First-principles data

HSE06 (relaxed in HSE06) gives an interstitial N2 molecule in amorphous InGaZnO4 (cooled at 270 K/ps) (Fermi level at the conduction band minimum, against N2 gas) (remark: a learned potential made the glass; not checked against measurements; without dispersion) a standard deviation of the defect formation energy over void-adjacent sites (q = 0) of 0.34 eV.